formula  system  method  remark  ²⁷Al quadrupolar coupling constant [MHz]  atomic spin population (Voronoi partitioning) [electrons]
sapphire (alumina)  interstitial N atom (N<sub>i</sub>), charge +1, spin 1, about C1 symmetry, nucleus: Al with 6 O at 1.79 to 1.99 Å, 2.4 Å from the atom with the most spin  DD-PBE0 on HSE06 geometries  a lower, rearranged state exists; the ground state is unsure  5.35  0.005